AlN(0001), with OH on three in four of the top Al atoms and H2O on the rest, Mo atom (bonded to 2 O and 2 Cl, and to O of the surface) of intact adsorbed MoO2Cl2, coverage 1.00 per nm² by r2SCAN ΔSCF on r2SCAN+rVV10 geometries (remark: not checked against measurements; the slab has an unscreened polarization field; the surface is metastable, as it has a lower form; less sure for a transition metal in a compound) => molybdenum 3d5/2 binding-energy shift due to initial-state effects, relative to Mo bonded to 2 O and 2 Cl in an isolated MoO2Cl2 molecule -0.25 eV